We ran PET-OMAD-S (machine-learned potential) on rhombohedral BeCd₂Hg₂Te₅ (space group R3m, no. 160) and found that its formation energy per atom is -0.22 eV per atom.
We ran DFT (LDA) on trigonal S₃SeSnTi (space group P3m1, no. 156) (remark: doubtful: it includes the strain energy of another functional's geometry) and found that its formation energy per atom is -0.88 eV per atom.
We ran PET-OMat-S (machine-learned potential) on orthorhombic Ni₃Pd (space group Cmmm, no. 65) and found that its formation energy per atom is 0.05 eV per atom.
When orthorhombic BN₂Sc (space group Amm2, no. 38) is calculated with DFT-PBE (remark: doubtful: it includes the strain energy of another functional's geometry), the formation energy per atom is -1.06 eV per atom.
We ran DFT-PBEsol on Ga2ScAlO6 (space group R3) and found that its formation energy per atom is -2.64 eV per atom.
We ran DFT-PBE on rhombohedral ordered K₀.₅Li₀.₅TaO₃ (space group R32, no. 155) (remark: doubtful: it includes the strain energy of another functional's geometry) and found that its formation energy per atom is -2.59 eV per atom.
We ran DFT-PBE on tetragonal In₂NbNi₉ (space group P4/mmm, no. 123) (remark: doubtful: it includes the strain energy of another functional's geometry) and found that its formation energy per atom is -0.16 eV per atom.
We ran revPBE on cubic Mn₃NV (space group Pm-3m, no. 221) (remark: doubtful: it includes the strain energy of another functional's geometry) and found that its formation energy per atom is -0.24 eV per atom.
When cubic GaO₃Sc (space group Pm-3m, no. 221) is calculated with revPBE, the formation energy per atom is -1.49 eV per atom.
We ran DFT (LDA) on orthorhombic CGe₈Si (space group Imm2, no. 44) and found that its formation energy per atom is 0.28 eV per atom.
When hexagonal HfV (space group P-6m2, no. 187) is calculated with DFT-PBE (remark: doubtful: it includes the strain energy of another functional's geometry), the formation energy per atom is 0.37 eV per atom.
When monoclinic Ga₅SbSe₄Te₅ (space group Cm, no. 8) is calculated with MACE-MPA-0 (machine-learned potential) (remark: doubtful: it relaxed to a cell whose proportions differ from the given one's by over 8%), the formation energy per atom is -0.34 eV per atom.